Simulation summary

When a free-standing (-111) slab of monoclinic (P21/c) HfO2 with 6 cation layers (bare, doped with 2 In for Hf and 1 O vacancy per 44 Å² cell, dopants in the outermost cation layer) is calculated with r2SCAN+rVV10 (remark: this method missed its lab check), the segregation energy from the film's middle (negative if favorable) is -1.033 eV per In.